Calculated properties

According to MACE-MPA-0 (machine-learned potential), wurtzite ZnO [P63mc] has a ΔE relative to P42/mnm of -29.45 meV atom⁻¹.